crystal & case & method & remark & result \\
\hline
TiN(111), with a full layer of O in the places of the next N, and H on one O in three, carrying the product of O-H* + CoCp2 → O-Co(C5H5)* + CpH & reaction Co(C5H5)* + H2 → CoH* + CpH, 0.93 nm² of surface per supercell & optB88-vdW//r2SCAN+rVV10 & not checked against measurements; the precursor's own reaction is doubtful; the reference surface isn't in its lowest form & ΔE‡ (from the adsorbed state) 0.60 eV; saddle-point energy relative to the isolated reactants 0.47 eV; largest step barrier relative to a minimum on the path 0.73 eV; reaction energy from the separated reactants to the adsorbed products 0.14 eV; energy of the separated products relative to the separated reactants 2.01 eV; overall reaction energy, separated reactants to separated products (annealed surface) 1.81 eV \\
amorphous HfO2 with 6.7 OH per nm² & reaction C3H3N2* + H* → imidazole at a full inhibitor layer of imidazole (bound by imidazole + OH* → C3H3N2* + H2O; 3.3 per nm²), 1.19 nm² cell & rev-vdW-DF2//r2SCAN+rVV10 & r2SCAN+rVV10 missed its lab check on layers' densities and losses; one patch of a glass that a learned potential made & activation barrier 0.10 eV \\